Relaxed structures from a DFT study of Zn on Al's site near the interface of amorphous Al2O3 on amorphous InGa3Zn2O8

They can include metastable forms and reference structures, such as a clean host or a free molecule. Learned potentials proposed many of the starting structures, and made any amorphous part.

A periodic cell (Al103Ga60In20O316Zn41, charge +1), relaxed in HSE06:
540
Lattice="11 11 0 -11 11 0 0 0 25.3497" pbc="T T T"
Ga -2.635 3.925 0.22
O -3.133 9.361 0.221
O 7.862 9.372 0.213
Ga -2.636 14.949 0.226
O 0.269 9.895 0.274
O 0.27 20.906 0.274
In 2.525 3.899 0.409
In 2.52 14.907 0.415
O -5.39 7.192 0.714
O 5.593 7.204 0.658
Zn -3.457 11.304 0.703
Zn 7.526 11.31 0.695
Zn -7.414 11.678 0.676
Zn 3.578 11.692 0.669
Ga -1.419 9.077 0.923
Ga -5.462 16.249 0.936
Ga -1.424 20.088 0.927
Ga 3.443 7.341 0.966
Ga 5.535 16.24 0.95
Ga 3.433 18.34 0.988
O -2.049 5.479 1.139
O 3.683 5.472 1.105
O -2.058 16.503 1.14
O 3.68 16.473 1.126
In -0.021 6.186 1.232
O 1.515 7.714 1.162
O -5.208 14.188 1.196
O 5.782 14.186 1.201
In -0.027 17.195 1.234
O 1.506 18.723 1.176
O -2.015 2.85 1.596
O -2.029 13.867 1.601
O 0.342 0.992 1.74
Zn -0.068 2.878 1.659
O -7.722 10.12 1.748
O 3.278 10.124 1.733
O 0.332 11.994 1.733
O -8.03 13.304 1.67
O 2.962 13.309 1.673
Zn -0.08 13.882 1.661
Zn -9.568 9.7 1.889
Zn 1.437 9.689 1.879
O -2.023 10.535 2.144
O 8.978 10.544 2.143
O -4.721 11.344 2.188
O 6.281 11.356 2.196
O 0.756 4.478 2.33
O -1.123 7.79 2.321
O 0.741 15.485 2.334
O -1.126 18.804 2.325
Ga -4.953 13.089 2.607
Ga 6.046 13.101 2.618
O 3.934 7.823 2.733
O -5.009 5.512 2.783
Zn -2.698 6.404 2.763
O -7.068 7.821 2.756
O -5.013 16.529 2.764
Zn -2.698 17.418 2.769
O -3.749 7.997 3.1
O 7.244 8.012 3.077
Ga -0.712 11.38 3.13
Ga 10.284 11.389 3.138
Zn -2.309 3.663 3.277
Ga -5.385 7.288 3.315
Ga 5.613 7.303 3.31
Zn -2.334 14.67 3.283
Ga 3.85 9.888 3.442
Ga -7.146 9.875 3.457
In -3.713 10.003 3.471
In 7.291 10.014 3.475
Ga -8.171 13.014 3.453
Ga 2.824 13.027 3.456
O 0.372 9.835 3.583
O 0.374 20.848 3.596
O -6.344 13.537 3.849
O 0.954 6.727 3.876
O -3.721 13.425 3.94
O 7.285 13.447 3.94
O 4.652 13.548 3.855
Zn -6.214 15.571 3.885
Zn 4.777 15.584 3.912
O 0.951 17.738 3.88
Ga -0.287 8.075 3.955
Ga -0.288 19.087 3.959
Ga 1.269 4.82 4.068
O -8.124 11.356 4.142
O 2.868 11.363 4.13
Ga 1.259 15.829 4.069
O -0.996 1.843 4.291
O -2.3 5.233 4.302
Zn 2.81 7.136 4.269
O -0.996 12.821 4.286
O -2.32 16.239 4.303
Zn 2.804 18.137 4.299
O -5.578 9.754 4.395
O 5.417 9.753 4.377
O 1.766 2.954 4.573
O 3.112 5.208 4.648
O 1.753 13.963 4.571
O 3.101 16.212 4.662
O -8.036 8.914 5.021
O 2.95 8.917 4.995
O -2.387 10.657 4.964
O 8.631 10.674 4.957
O -5.854 7.207 5.144
O 5.129 7.219 5.126
Zn -9.395 10.331 5.116
Zn 1.597 10.338 5.102
Ga -2.69 12.505 5.215
Ga 8.304 12.517 5.218
O -0.951 8.015 5.636
Ga -5.519 13.444 5.554
Ga 5.475 13.455 5.559
O -5.093 15.248 5.602
O 5.909 15.257 5.623
O -0.956 19.034 5.636
O 0.536 4.699 5.813
O 0.522 15.71 5.812
Zn -0.308 2.925 5.875
Ga 4.601 8.848 5.944
Zn -0.302 13.922 5.857
Ga -6.38 8.836 5.964
O 6.634 12.149 6.098
O -4.354 12.156 6.13
In -3.185 4.969 6.202
In -3.19 15.974 6.212
Zn 4.818 5.848 6.38
Zn 4.818 16.861 6.428
O -2.249 2.844 6.521
In 2.451 3.859 6.498
O -2.242 13.845 6.498
In 2.437 14.879 6.507
Zn -0.237 6.333 6.594
Zn -0.242 17.35 6.597
In -1.882 9.555 6.708
In 9.131 9.581 6.716
O 0.6 10.296 6.701
O -6.955 13.422 6.734
O 4.036 13.446 6.725
O 0.637 21.302 6.732
O -6.451 10.423 7.002
O 4.532 10.436 6.972
O 7.111 9.186 7.236
O -3.897 9.156 7.258
Ga -4.677 10.805 7.376
Ga 6.298 10.817 7.362
O 0.954 13.491 7.446
O 0.96 2.494 7.469
O -1.793 5.691 7.463
O 1.341 7.058 7.495
O -1.797 16.708 7.466
O 1.35 18.066 7.483
O -4.675 17.008 7.611
O 3.646 5.074 7.714
O -4.672 5.984 7.664
O 4.237 8.046 7.745
Zn 1.499 11.626 7.741
O 3.632 16.081 7.736
O -6.749 8.021 7.769
Ga 0.875 8.757 7.78
Zn -9.467 11.637 7.751
Ga 0.89 19.757 7.81
O -2.147 11.244 8.091
O 8.899 11.266 8.109
Ga -6.554 12.899 8.443
Ga 4.431 12.921 8.432
O -0.871 8.828 8.464
In -2.962 13.203 8.481
In 8.049 13.215 8.518
O -0.866 19.819 8.455
Ga 3.867 9.775 8.649
Zn 2.928 6.716 8.654
In 6.194 7.815 8.746
Ga -7.114 9.744 8.665
O -4.88 12.134 8.711
O 6.116 12.168 8.678
Zn 2.889 17.689 8.701
In -4.799 7.795 8.794
O 2.057 9.487 8.933
O -7.857 11.723 8.897
O 3.14 11.73 8.859
Ga -5.549 15.821 8.905
O -8.917 9.457 8.981
O -3.88 14.98 9.024
Ga 5.464 15.814 8.959
O -3.859 3.984 9.122
Ga 0.377 2.739 9.238
Zn -2.211 5.158 9.248
Ga 0.363 13.744 9.215
Zn -2.211 16.123 9.236
O -1.358 14.21 9.541
O -1.327 3.237 9.605
O 5.481 9.69 9.611
O -6.512 14.286 9.639
O 0.264 0.881 9.742
O -5.524 9.653 9.668
O 0.251 11.873 9.69
O 4.485 14.287 9.652
Ga -1.413 10.946 9.796
Ga 9.587 10.958 9.833
O 1.612 3.947 9.886
O 4.899 6.298 9.905
O -3.153 7.208 9.943
Ga -1.448 7.877 9.916
O 1.6 14.947 9.858
O -3.209 18.26 9.939
Ga -1.497 18.883 9.892
O -6.121 6.286 9.964
O -0.799 6.226 10.341
Zn 1.927 11.058 10.339
O -0.89 17.23 10.338
Zn -9.076 11.026 10.364
Zn 6.274 11.247 10.541
Zn -4.712 11.224 10.577
O -2.786 12.011 10.574
O 8.19 12.042 10.55
O 2.326 6.924 10.693
O 2.176 17.89 10.682
Ga 3.107 3.317 10.841
Ga 3.078 14.338 10.831
O -1.234 9.463 10.97
O -1.242 20.448 10.966
In 0.868 5.421 11.193
In 0.744 16.395 11.206
O 2.994 9.841 11.335
O -8.076 9.849 11.452
O 2.436 12.746 11.524
O -8.544 12.775 11.606
In -1.829 2.608 11.687
Ga 4.311 6.451 11.662
In -1.845 13.6 11.68
Zn -3.258 17.302 11.721
Zn -3.184 6.314 11.756
Ga 4.389 17.372 11.753
Ga 2.21 8.35 11.933
Ga 2.198 19.284 11.928
O 3.551 4.689 12.011
O 5.3 12.027 12.043
O 3.55 15.655 12.045
O -5.666 12.034 12.076
O -0.033 14.553 12.069
O -2.823 15.459 12.138
O 0.176 3.244 12.203
O -2.711 4.474 12.196
O -4.951 6.911 12.396
O 5.987 6.937 12.373
Zn 3.663 11.178 12.546
Zn -7.37 11.274 12.548
O -0.853 0.863 12.69
Ga 0.876 1.546 12.759
Ga -1.174 9.105 12.822
O -0.696 12.046 12.813
Ga 1.075 12.524 12.812
Ga -1.175 20.056 12.814
O -2.555 18.828 12.936
O 3.493 7.533 13.016
O -2.52 7.837 12.956
O 0.619 8.37 12.966
O 3.486 18.47 13.012
O 0.608 19.328 12.998
O 0.776 5.703 13.194
O 0.664 16.647 13.307
Ga -4.763 12.83 13.417
Ga 6.132 12.877 13.39
Ga -4.285 8.221 13.549
Ga 6.696 8.243 13.513
O 1.977 11.053 13.545
O -9.057 11.262 13.59
O -2.931 13.092 13.617
O 7.98 13.083 13.565
O -4.95 14.639 13.727
O 5.974 14.684 13.654
Zn -6.736 15.257 13.695
Al -3.243 4.139 13.848
O -4.407 10.018 13.794
O 6.557 10.047 13.785
Al -3.15 15.108 13.836
Al 0.133 15.062 13.826
Zn 4.092 15.159 13.791
Zn 0.059 4.146 13.98
O 1.35 13.798 14.05
Al 0.748 7.081 14.221
Al 0.699 18.066 14.283
O 9.65 9.943 14.426
O -1.301 10.004 14.419
Ga 9.173 11.761 14.365
Ga -1.541 11.935 14.575
O -1.466 15.04 14.601
O 0.482 2.148 14.78
O -1.665 4.123 14.776
O -3.591 5.665 14.787
Al -7.278 7.522 14.85
Al 3.777 7.565 14.83
O -3.496 16.628 14.799
O 4.224 5.731 15.03
O 4.174 16.718 15.035
O -5.25 7.635 15.115
O 5.785 7.637 15.102
O -7.639 9.347 15.097
O 3.42 9.345 15.139
O -5.427 12.337 15.126
O 5.464 12.375 15.099
Al -8.975 10.548 15.172
Al 2.03 10.479 15.187
O 2.117 6.882 15.268
O -0.651 7.23 15.264
Al -4.483 10.816 15.329
Al 6.395 10.843 15.318
O 2.074 17.831 15.295
O -0.663 18.296 15.339
O -7.614 14.377 15.368
O 3.287 14.445 15.525
O -0.668 1.838 15.602
Al -5.17 5.821 15.666
Al -2.206 6.42 15.676
Al -5.097 16.828 15.651
Al 2.611 5.239 15.84
Al 1.48 13.522 15.829
Al -2.224 17.511 15.751
O 1.068 4.291 15.868
Al -1.031 8.95 15.88
O -2.898 11.358 15.921
O 7.993 11.387 15.896
O -0.447 12.915 15.876
O 0.824 15.301 15.904
Al 2.517 16.148 15.873
Al 1.829 2.621 15.971
O 0.677 9.64 16.044
Al -1.025 19.998 15.964
O 0.683 20.74 16.049
O -2.688 8.148 16.1
O -8.562 11.976 16.129
O 2.304 11.971 16.069
Al -6.103 13.685 16.142
O -2.7 19.228 16.14
Al 4.771 13.697 16.186
Al -1.374 3.56 16.444
Al -1.138 14.581 16.383
O -5.225 9.794 16.532
O 5.808 15.128 16.483
O -5.145 15.153 16.485
O 5.754 9.807 16.55
Al -4.363 8.204 16.749
Al -6.899 9.367 16.73
Al 6.632 8.242 16.779
Al 4.095 9.368 16.804
O -1.963 16.193 16.938
O -2.055 5.197 17.009
O 4.107 7.65 17.026
O -6.945 7.653 16.987
O -2.851 13.879 16.957
O 8.055 13.851 17.046
O -4.348 6.369 17.233
O -4.261 17.396 17.191
Al -3.73 4.445 17.431
Al -3.62 15.43 17.369
Al -2.943 12.215 17.474
Al 7.975 12.164 17.506
O 2.692 5.326 17.601
O 2.897 10.202 17.648
O 2.639 16.311 17.616
O -8.038 10.18 17.685
O 4.376 12.928 17.679
O -6.58 12.991 17.666
O 1.671 2.594 17.811
Al 1.156 9.62 17.789
O 1.613 13.582 17.785
Al 1.202 20.641 17.779
Al 2.733 12.03 17.933
Al -8.178 12.002 17.968
O -0.594 3.436 18.1
Al 2.918 17.985 18.15
O -0.722 20.139 18.106
Al 2.941 6.998 18.161
O 1.47 7.95 18.24
O -0.721 9.113 18.162
O -0.605 14.488 18.202
O 1.464 18.972 18.227
Al 1.291 4.389 18.311
O -4.372 11.624 18.33
Al 1.266 15.347 18.349
O 6.591 11.578 18.387
O 9.478 11.829 18.405
O 0.163 5.73 18.537
O -4.064 8.548 18.471
O 6.921 8.539 18.513
O -1.555 11.832 18.493
Al 0 12.824 18.548
Al 0.03 1.821 18.585
O -9.993 11.245 18.594
O 0.957 11.228 18.591
O 0.205 16.746 18.598
Al -1.491 5.094 18.966
Al -3.688 6.855 18.968
Al -0.179 7.443 18.968
Al -1.449 16.077 18.957
Al -3.664 17.838 18.955
Al -0.165 18.451 18.963
O -3.439 4.787 19.136
O -1.941 6.876 19.133
O -3.409 15.804 19.088
O -1.917 17.882 19.088
Al 5.201 12.526 19.235
Al -5.739 12.577 19.214
Al 9.571 10.283 19.33
Al -4.53 10.072 19.392
Al -1.453 10.267 19.358
Al 6.445 10.007 19.524
O 4.731 9.367 19.585
O -6.182 9.366 19.654
O 3.451 11.933 19.683
O -7.48 11.955 19.677
O 3.55 6.803 19.78
O 3.534 17.814 19.775
O 1.95 4.292 20.061
O 6.046 6.45 20.118
O -4.971 6.45 20.123
O -4.924 13.92 20.142
O 6.026 13.901 20.144
O 1.962 15.262 20.075
O -2.949 10.09 20.229
O 8.096 10.188 20.224
O 0.572 1.924 20.269
O 0.553 12.918 20.257
Al -9.902 11.164 20.492
Al 1.061 11.17 20.484
Al -4.765 15.707 20.537
Al -6.012 7.848 20.648
Al 4.971 7.852 20.584
O 2.152 9.742 20.593
O -8.79 9.764 20.598
O -5.185 11.475 20.625
Al 6.204 15.7 20.554
O -1.117 4.679 20.664
O 0.282 7.466 20.678
Al -7.107 10.485 20.687
Al 3.829 10.457 20.681
O 5.765 11.454 20.662
O -1.132 15.718 20.678
O 0.277 18.517 20.677
Al 3.036 5.51 20.835
O -0.484 10.346 20.791
Al 3.021 16.509 20.822
O -0.447 21.347 20.762
Al 1.41 3.065 21.248
Al 1.385 14.05 21.252
O 4.45 4.588 21.381
O 6.36 8.747 21.386
O 4.441 15.605 21.399
Al 0.146 5.814 21.549
Al 1.805 8.158 21.534
Al -4.326 12.82 21.493
Al 6.651 12.813 21.491
Al 0.128 16.843 21.532
Al 1.817 19.163 21.536
O -4.667 8.611 21.609
O 1.906 6.269 21.946
O -7.324 8.211 21.889
O 3.691 8.243 21.858
Al -3.302 9.581 21.893
Al 7.733 9.643 21.874
O 1.882 17.264 21.928
O -3.742 4.885 22.043
O -2.653 13.353 21.983
O 8.328 13.367 21.963
O -3.723 15.88 22.034
Al -2.057 4.228 22.137
Al -2.034 15.221 22.15
O -8.225 13.456 22.248
O -9.897 11.42 22.277
O 1.084 11.417 22.277
O 2.755 13.464 22.265
O 0.524 4.015 22.398
O 0.483 14.996 22.396
O -6.989 10.946 22.485
O 3.974 10.94 22.486
Al -0.292 10.187 22.598
Al -0.279 21.199 22.59
O -1.817 9.057 22.717
Al -6.774 14.387 22.661
Al 4.207 14.39 22.668
O -1.809 20.082 22.706
O -1.149 6.024 22.754
O -3.804 11.111 22.848
O 7.2 11.139 22.84
O -5.287 13.456 22.849
O -1.132 17.054 22.763
O 5.695 13.45 22.852
O 0.896 8.833 23.032
Al -8.425 11.832 23.048
Al 2.551 11.837 23.047
O 0.902 19.846 23.035
O 5.1 6.431 23.347
O -5.923 6.406 23.432
Al -4.343 16.78 23.433
Al -4.356 5.777 23.452
Al -1.677 7.473 23.54
Al -6.709 7.926 23.489
Al 4.285 7.933 23.462
Al -5.53 10.815 23.524
Al 5.456 10.843 23.494
Al -2.474 12.368 23.47
Al 8.539 12.41 23.466
Al -1.667 18.496 23.536
O -1.677 3.748 23.928
O -0.978 11.479 23.879
O 10.03 11.498 23.863
O -1.683 14.791 23.948
O -3.345 7.117 24.034
O -3.347 18.142 23.994
Al 0.087 3.968 24.067
O -5.537 9.156 24.145
O 5.494 9.158 24.057
Al 0.083 14.978 24.072
O -6.891 14.488 24.416
O 4.102 14.486 24.426
O -8.04 8.039 24.639
O 2.966 8.043 24.619
O -8.848 11.557 24.695
O 2.14 11.561 24.698
O -4.306 4.593 24.834
Al 1.124 8.396 24.773
Al -5.236 13.589 24.771
Al 5.757 13.595 24.774
O -4.308 15.612 24.827
Al 1.126 19.405 24.779
O -5.832 11.866 24.903
O 5.172 11.861 24.903
O -3.42 12.91 24.87
O 7.578 12.923 24.869
O 0.966 5.152 25.007
O -0.657 7.7 24.977
Al 6.652 8.213 25.028
O 0.967 16.16 25.011
O -0.663 18.72 24.982
O 0.566 2.597 25.066
Al -4.349 8.196 25.059
O 0.551 13.601 25.069
Al 0.442 0.758 25.223
Al 0.432 11.758 25.223
